[ωB97X-D3(BJ)] gaseous TaO(OH)(OtBu)2, name: bis(tert-butoxo)(hydroxo)oxotantalum: Hirshfeld charge on Ta = 0.85 e, Hirshfeld charge on the terminal O atom bonded to the central Ta = -0.44 e, Hirshfeld charge on the hydroxyl group = -0.17 e, Hirshfeld charge on each tert-butoxo ligand = -0.12 e